| Crystal | Symmetry | Case | Theory | Remark | ΔE_sub [eV] |
|---|---|---|---|---|---|
| Bi₂SmO₄Cl | P4/mmm, #123 | Br-for-Cl substitution (Br_{Cl}), site fraction 1/4 | DFT-PBEsol | - | 0.23 |
| HfCl₂Br₂ | P2/c, #13 | Te-for-Br substitution (Te_{Br}), site fraction 1/12 | rVV10 | - | 2.86 |
| CuLa₃SiSe₇ | P6₃, #173 | Bi-for-Se substitution (Bi_{Se}) (site 2 of 3), site fraction 1/14 | DFT-PBEsol | - | 3.19 |
| AgAu₅ | P4/mmm, #123 | Pt-for-Ag substitution (Pt_{Ag}), site fraction 1/4 | DFT-PBEsol | - | 0.17 |
| Ni6Cu3Sn2Sb | P-3m1 | Au substituting for Ni (next to 4 Cu, 1 Sb and 3 Sn), 1 in 24 | DFT-PBEsol | - | 0.82 |
| Al₂PBi | I-42d, #122 | C-for-P substitution (C_{P}), site fraction 1/8 | PET-MAD-S 1.6 (machine-learned potential) | - | 1.76 |
| ordered SnS₁.₅Te₀.₅ | - | N-for-S substitution (N_{S}) (site 2 of 3) in a sheet, site fraction 1/18 | DFT-r2SCAN | - | 2.29 |
| Sn₂Ir | Fm-3m, #225 | As-for-Sn substitution (As_{Sn}), site fraction 1/16 | rev-vdW-DF2 | doubtful: it includes the strain energy of another functional's geometry | 0.31 |
| Rh₄Y₂MgP₃ | C222, #21 | As-for-P substitution (As_{P}) (8-fold site), site fraction 1/9 | SevenNet-l3i5 (machine-learned potential) | - | 0.01 |
| Ni₅Pd₂PtSi₄ | Pm, #6 | Ga-for-Si substitution (Ga_{Si}) (next to 5 Ni, 2 Pd and 2 Pt), site fraction 1/8 | DFT-r2SCAN | - | 0.25 |
| In₃N₂As | P3m1, #156 | Sn-for-As substitution (Sn_{As}) (site 2 of 2), site fraction 1/6 | SOGGA | doubtful: it includes the strain energy of another functional's geometry | 0.81 |
| HfSSe | P1, #1 | As-for-Se substitution (As_{Se}) (site 1 of 5), site fraction 1/10 | r2SCAN+D3(BJ) | - | 2.38 |
| Ti4Mo2Si5 | C2/c | Sb substituting for Si (next to 4 Mo, 3 Si and 3 Ti), 1 in 20 | DFT-PBEsol | - | 1.84 |
| Ti8C5 | R-3m | Rh substituting for Ti (3-fold site), 1 in 16 | DFT-r2SCAN | - | 1.11 |
| cadmium indate | I4₁/amd, #141 | Ca-for-Cd substitution (Ca_{Cd}), site fraction 1/4 | DFT (LDA) | doubtful: it includes the strain energy of another functional's geometry | -4.16 |
| M-yttrium tantalate | - | Pd-for-Ta substitution (Pd_{Ta}), site fraction 1/4 | DFT-r2SCAN | - | 11.64 |
| Zn₂Sc₂O₅ | R3m, #160 | Y-for-Sc substitution (Y_{Sc}) (5-fold site), site fraction 1/8 | DFT-HSE06 | - | 1.25 |
| ZnCuAgSiTe₄ | I-4, #82 | Ge-for-Si substitution (Ge_{Si}), site fraction 1/4 | DFT-PBEsol | - | 0.02 |
| TaBa₅N₄F₂ | Cm, #8 | P-for-N substitution (P_{N}) (4-fold site), site fraction 1/12 | PET-OMat-S (machine-learned potential) | - | 0.02 |
| Sr2InSn | P21/m | Ca substituting for Sr (next to 4 In and 3 Sn), 1 in 16 | DFT-PBEsol | - | 0.07 |
| Ag4SiO4 | P42/n | Sb substituting for Si, 1 in 4 | r2SCAN+rVV10 | - | 5.85 |
| Al₄CuCo₂Ru | C2/m, #12 | Ir-for-Co substitution (Ir_{Co}), site fraction 1/8 | DFT-HSE06 | - | -1.42 |
| GaInS₃ | P6₁, #169 | Cd-for-In substitution (Cd_{In}), site fraction 1/6 | r2SCAN+rVV10 | - | 1.56 |
| Pd₂Sc₃Ge₄ | C2/m, #12 | As-for-Ge substitution (As_{Ge}) (9-fold site), site fraction 1/12 | r2SCAN-L | doubtful: it includes the strain energy of another functional's geometry | -0.34 |
| Ge₁₁Si | C2, #5 | As-for-Si substitution (As_{Si}), site fraction 1/4 | DFT-HSE06 | doubtful | 0.77 |
| Ag₂CaSe₂ | P-3m1, #164 | Sr-for-Ca substitution (Sr_{Ca}), site fraction 1/6 | DFT-HSE06 | doubtful: it includes the strain energy of another functional's geometry | -0.15 |
| La2AsSb | R-3m | Bi substituting for Sb, 1 in 7 | OFR2 | doubtful: it includes the strain energy of another functional's geometry | 0.45 |
| AlFeSr₂O₆ | P4/mmm, #123 | Ge-for-Al substitution (Ge_{Al}), site fraction 1/4 | DFT-r2SCAN | - | 2.17 |
| IrO2 | P42/mnm | Ru substituting for Ir, 1 in 8 | TPSS | doubtful: it includes the strain energy of another functional's geometry | -0.86 |
| barium zirconate | I4/mcm, #140 | vanadium-for-Zr substitution, site fraction 1/8 | DFT-HSE06 | - | 3.13 |
| NiAs-type titanium monoselenide | - | Pd-for-Ti substitution (Pd_{Ti}), site fraction 1/18 | DFT-HSE06 | - | 1.69 |
| β′-Mg₉Si₅ | - | Ga-for-Si substitution (Ga_{Si}) (site 2 of 3), site fraction 1/10 | PBEsol+D3 | doubtful: it includes the strain energy of another functional's geometry | 0.16 |